{"formula": "cyclo[CH2CH2CHCHCH] adsorbed on Al/Ru-terminated RuAl(110)", "xc": "RPBE//rev-vdW-DF2", "remark": "the same calculation in rev-vdW-DF2 missed its lab check", "formation energy referenced to gas-phase CH4 and H2 [eV]": 5.49}
{"formula": "interstitial O near the SiO2/4H-SiC interfaces on both polar faces (model 3)", "case": "4.6 Å into the 4H-SiC from interface 1, the Si face, (0001), of 4H-SiC against SiO2, bonded to 1 C + 1 Si at charge 0, bonded to 3 Si at charge -2, Fermi level at the VBM of 4H-SiC, against O2 molecules", "xc": "r2SCAN", "remark": "one site in one model; not checked against measurements", "defect formation energy in charge state 0 [eV]": 0.65, "defect formation energy in charge state -1 [eV]": 3.62, "defect formation energy in charge state -2 [eV]": 5.34}
{"formula": "atomic N coadsorbed with acetylacetonate on Ir(111) (acac preadsorbed at 3.1 per nm²)", "case": "1.61 nm² cell, acac: acetylacetonate", "xc": "rev-vdW-DF2", "remark": "this method missed its lab check on clean surfaces; the layer rearranges into a lower form than its reference; the search may have missed a lower arrangement of the layer", "formation energy referenced to gas-phase NH3 and H2 [eV]": 0.77}
{"formula": "oxygen atom adsorbed on Ni/Si-terminated NiSi (111) at a CO precoverage of 8.6 per nm²", "case": "supercell area of 1.16 nm²", "xc": "optB88-vdW//rev-vdW-DF2", "remark": "the same calculation in rev-vdW-DF2 missed its lab check on clean surfaces; the surface itself rearranges; the layer rearranges into a higher form than its reference, and a lower one may exist", "formation energy referenced to gas-phase H2O and H2 [eV]": -1.11, "shift in adsorption energy vs. the clean surface (positive if weaker) [eV]": 0.28}
{"formula": "CH2C(O)O adsorbed on Rh(100)", "xc": "optB88-vdW//rev-vdW-DF2", "remark": "the same calculation in rev-vdW-DF2 missed its lab check", "ΔE_form with CH4, H2O and H2 gases as the energy reference [eV]": 1.71}
{"formula": "CH3O on CH2CHCHCH2-precovered Mo(110) (1.8 CH2CHCHCH2/nm²)", "case": "supercell area of 1.12 nm²", "xc": "optB88-vdW//rev-vdW-DF2", "remark": "the same calculation in rev-vdW-DF2 missed its lab check on clean surfaces; the layer has a lower arrangement that the search missed", "ΔE_form with CH4, H2O and H2 gases as the energy reference [eV]": -0.53, "shift in adsorption energy vs. the clean surface (positive if weaker) [eV]": 0.10}
{"formula": "SiH2CH3 adsorbed on Si-terminated tetragonal MoSi2(112) precovered with 3.6 (Cp) per nm²", "case": "1.65 nm² cell", "xc": "RPBE//rev-vdW-DF2", "remark": "the same calculation in rev-vdW-DF2 missed its lab check on clean surfaces; the layer rearranges into a higher form than its reference, and a lower one may exist; the search may have missed a lower arrangement of the layer", "ΔE_form with CH4, SiH4 and H2 gases as the energy reference [eV]": 1.24}
{"formula": "Zr(CH3O)(MeCp) adsorbed on Si-terminated ZrSi2(021) (axes c < a < b)", "xc": "rev-vdW-DF2", "remark": "this method missed its lab check", "formation energy w.r.t. Zr(s) + CH4(g) + H2O(g) + H2(g) [eV]": 2.94}
{"formula": "extra O atom at an interstitial site near the amorphous HfO2/amorphous In3GaZn2O8 interface", "case": "5.8 Å into the amorphous In3GaZn2O8 from interface 2, bonded to 1 O at charge +2, bonded to 1 Ga + 2 In + 1 Zn at charge -2, Fermi level at the VBM of amorphous In3GaZn2O8, against O2 molecules", "xc": "HISS", "remark": "one site in one model; the defect moves or rebonds away from this site; its depth differs with its charge; not checked against measurements", "defect formation energy in charge state -1 [eV]": 3.58}
{"formula": "COOH on CH2CHCHCH2-precovered Ru(0001) (2.0 CH2CHCHCH2/nm²)", "case": "supercell area of 1.02 nm²", "xc": "rev-vdW-DF2", "remark": "this method missed its lab check on clean surfaces", "ΔE_form with H2O, CH4 and H2 gases as the energy reference [eV]": 0.84, "shift in adsorption energy vs. the clean surface (positive if weaker) [eV]": -0.18}
{"formula": "extra O atom at an interstitial site near the amorphous HfO2/amorphous InGa3Zn2O8 interface", "case": "0.2 Å into the amorphous InGa3Zn2O8 from interface 1, bonded to 1 Hf + 1 O + 1 Zn at charge 0, bonded to 1 Hf + 1 In + 1 Zn at charge -2, Fermi level at the VBM of amorphous InGa3Zn2O8, against O2 molecules", "xc": "HSE06", "remark": "one site in one model; not converged with the cell's size; not checked against measurements", "defect formation energy in charge state 0 [eV]": 1.03}
{"formula": "extra hydrogen atom in an interstitial position near the Al2O3/SiC(0001) boundary (4H polytype)", "case": "2.4 Å into the amorphous Al2O3 from interface 2, the C face, (000-1), of 4H-SiC against Al2O3, bonded to 1 O at charge +1, bonded to 2 Al at charge -1, Fermi level at the VBM of 4H-SiC, against H2 molecules", "xc": "HSE06", "remark": "one site in one model; its depth differs with its charge; not checked against measurements", "defect formation energy in charge state +1 [eV]": -1.46, "defect formation energy in charge state -1 [eV]": 2.11}
{"formula": "Cu(CH3CH(CH3)NC(CH3)NC(CH3)CH3) adsorbed on Al/Cu-terminated θ-CuAl2(101)", "xc": "optB88-vdW//rev-vdW-DF2", "remark": "the same calculation in rev-vdW-DF2 missed its lab check", "formation energy w.r.t. Cu(s) + CH4(g) + NH3(g) + H2(g) [eV]": 5.63}
{"formula": "V_O defect in the interface region of a-La2O3 on a-SiO2", "case": "site in the amorphous SiO2 film, 4.6 Å off interface 2, CN = 2 (Si), electron chemical potential at the a-La2O3 VBM, with respect to O2 molecules", "xc": "HSE06", "remark": "one site in one model; the defect moves or rebonds away from this site; not converged with the cell's size; an unsure charge correction; not checked against measurements", "defect formation energy in charge state +2 [eV]": -1.90}
{"formula": "an O vacancy near the interface of HfO2/SiO2 on Si(110)", "case": "0.2 Å into the amorphous SiO2 from interface 1, the upper (110) face of Si against SiO2, at a site bonded to 2 Si, Fermi level at the VBM of Si, against O2 molecules", "xc": "HSE06", "remark": "one site in one model; not converged with the cell's size; not checked against measurements", "defect formation energy in charge state +2 [eV]": 6.53, "defect formation energy in charge state -2 [eV]": 8.68}
{"formula": "extra F atom at an interstitial site near the amorphous Al2O3/amorphous InGaZn4O7 interface", "case": "5.3 Å into the amorphous Al2O3 from interface 1, bonded to 2 Al at charge +1, bonded to 1 Al at charge -1, Fermi level at the VBM of amorphous InGaZn4O7, against F2 molecules", "xc": "r2SCAN", "remark": "one site in one model; includes a wider rearrangement of the stack; not checked against measurements", "defect formation energy in charge state 0 [eV]": -0.93}
{"formula": "cyclic fragment cyclo[CH2CH2CH2CH2CH] adsorbed at the Si/Ti-terminated (131) facet of C54-TiSi2, with a < b < c", "xc": "optB88-vdW//rev-vdW-DF2", "remark": "the same calculation in rev-vdW-DF2 missed its lab check", "formation energy referenced to gas-phase CH4 and H2 [eV]": 3.04}
{"formula": "extra H atom at an interstitial site near the amorphous HfO2/amorphous Al2O3 interface", "case": "depth 1.1 Å in a-Al2O3 from interface 1, 1 O bonds at charge +1, 1 Al + 1 Hf bonds at charge -1, Fermi level at the a-HfO2 valence-band maximum, referenced to H2 molecules", "xc": "HISS", "remark": "one site in one model; its depth differs with its charge; not checked against measurements", "defect formation energy in charge state +1 [eV]": -3.56}
{"formula": "SiF3 on Si-terminated tetragonal WSi2(112) with 14.5 preadsorbed Si atoms/nm²", "case": "supercell area of 1.24 nm²", "xc": "RPBE//rev-vdW-DF2", "remark": "the same calculation in rev-vdW-DF2 missed its lab check on clean surfaces; an adsorbed state may be short-lived; the search may have missed a lower arrangement of the layer", "ΔE_form with HF, SiH4 and H2 gases as the energy reference [eV]": -3.85, "shift in adsorption energy vs. the clean surface (positive if weaker) [eV]": 0.13}
{"formula": "Zr(cyclo[CCHCHCHCH]) adsorbed on Al-terminated D023-ZrAl3(110)", "xc": "r2SCAN+rVV10//rev-vdW-DF2", "remark": "the same calculation in rev-vdW-DF2 missed its lab check", "formation energy relative to Zr(s), CH4(g) and H2(g) [eV]": 4.87}
{"formula": "RhSi", "sg": "Pnma, orthorhombic", "case": "neutral V_Rh defect, chemical potentials bounded by the elemental phases or spontaneous vacancy formation, competing compounds not considered", "xc": "RPBE on r2SCAN geometries", "remark": "not checked against measurements", "Rh-rich formation energy [eV]": 2.72, "Si-rich formation energy [eV]": 1.14}
{"formula": "Cu(CF3C(O)CC(CF3)O)(hfac) adsorbed on Al/Cu-terminated η2-CuAl(001) (axes b < c < a)", "case": "hfac: hexafluoroacetylacetonate", "xc": "RPBE//rev-vdW-DF2", "remark": "the same calculation in rev-vdW-DF2 missed its lab check; some starts fell apart, so it may be short-lived", "formation energy with Cu(s), H2O(g), CH4(g), HF(g) and H2(g) as reference species [eV]": 21.15}
{"formula": "near-interface H interstitial at Al2SiO5 on GaN(0001)", "case": "5.0 Å into amorphous Al2SiO5 from interface 1 (Ga face, (0001), of GaN against Al2SiO5), bonded to 1 O at charge +1 and to 1 Si at charge -1, E_F at the GaN VBM, vs. H2 molecules", "xc": "HISS", "remark": "one site in one model; not checked against measurements", "defect formation energy in charge state +1 [eV]": -3.73, "defect formation energy in charge state -1 [eV]": 3.71}